DFT results

Formula	Symmetry	System	Functional	Remark	Result
amorphous In-Ga-Zn oxide (In:Ga:Zn = 2:1:1)	-	O atom (bonded to 1 In and 3 Zn; 3.52 Å from the defect) at an O vacancy holding two H (charge +2; as one H on metal and a hydroxyl; the missing O was bonded to 3 In and 1 Zn; nearest metals Zn at 1.8 Å, In at 2.1 Å, In at 2.4 Å, In at 2.4 Å and Ga at 3.8 Å)	HSE06 on r²SCAN geometries	such values missed their lab check; a learned potential made the glass	¹⁷O quadrupolar coupling constant C_Q 3.94 MHz
Mo(NtBu)2(NMe2)2 adsorbed on Ru(0001), with a quarter layer of O in hcp hollows (2×2)	-	coverage 0.57 per nm², intact	r²SCAN+rVV10	-	shortest Mo-Ru bond length between adsorbate and surface 2.64 angstrom; shortest C-Ru bond length between adsorbate and surface 2.49 angstrom; shortest N-Ru bond length between adsorbate and surface 2.23 angstrom; shortest Mo-O bond length between adsorbate and surface 2.04 angstrom; maximum change in Mo–N bond length upon adsorption 0.301 angstrom; maximum change in C–N bond length upon adsorption 0.080 angstrom
La3TiBi5	P63/mcm, no. 193	r2SCAN structure	r²SCAN + spin-orbit coupling	without dispersion, so weakly bound layers or chains may lie too far apart	ρλ along the a axis at constant λ 82.7 ×10⁻¹⁶ Ω m²; product of bulk resistivity and electron mean free path for current along c, with constant mean free path 20.8 ×10⁻¹⁶ Ω m²; ρ·λ (constant-MFP model, with ρ taken as 3/Tr σ) 41.5 ×10⁻¹⁶ Ω m²
reaction Zr(N(CH3)2)* → Zr(CH3NCH2)* + H* on Si-terminated ZrSi2(021) (axes c < a < b)	-	-	r²SCAN+rVV10//rev-vdW-DF2	this method puts whole depositions too far uphill	surface reaction energy ΔE, each adsorbate in its own cell 0.19 eV
aqueous Si-N scission with HF as the etching species (Si(NH2)3-NHCH3 cluster for SiCN)	-	3 further explicit waters, etchant at 1 mol/L, associative path	DLPNO-CCSD(T)/CBS//B3LYP-D4 plus ωB97M-V/SMD solvation	this method missed its lab check; the change with temperature is unreliable; ωB97M-V's Si-N barriers are far below those from measured etch rates	log10(k_Eyring/s⁻¹) per bond at 80 °C with 1 mol/L etchant 9.0
substrate-free (010) film of beta-Ga2O3 (C2/m) made up of 10 cationic layers	-	indexed on a 12.2 × 3.0 × 5.8 Å cell, with 2 × (O replaced by 2 F) on each face per 69 Å² cell	LDA on r²SCAN+rVV10 geometries	not checked against measurements	surface energy σ (mean of both faces, relative to the crystal and free HF and H2O at 0 K) 0.74 J m-2; energy relative to the bulk β (C2/m) phase and free HF and H2O at 0 K 158.8 meV per cation; reaction energy relative to the bare film per O replaced by 2 F, consuming HF and releasing H2O (negative if favorable) -1.903 eV; absolute difference in E_vac between the top and bottom surfaces 0.47 eV
rhombohedral YOF	-	C_Y	HSE06	the host's gap may be too narrow; this method missed its lab check	(1-/1+) CTL above the VBM 4.61 eV; (1-/1+) CTL below the CBM 2.02 eV; (3-/1-) CTL above the VBM 5.33 eV; (3-/1-) CTL below the CBM 1.30 eV
a free-standing (111) film of 5 cation layers cut from monoclinic (P21/c) ZrO2	-	with 5 H2O taken up on each face per 49 Å² cell	r²SCAN+rVV10	the same calculation in HSE06 missed its lab check; some molecules are loosely bound and turn easily; sensitive to the arrangement of H; the k-mesh can miss a band edge	ionization energy from the bulk VBM averaged over both surfaces 5.50 eV